Calculated properties

| Crystal | Symmetry | Method | Result |
|---|---|---|---|
| Fe$_{4}$Ir$_{2}$GaGe | P$\bar{4}$m2, #115 | PBEsol | magnetic moment 1.20 μB per atom |
| Co$_{6}$NiTa$_{2}$V$_{2}$ | P3m1, #156 | PBEsol | V/N 12.1 Å³/atom |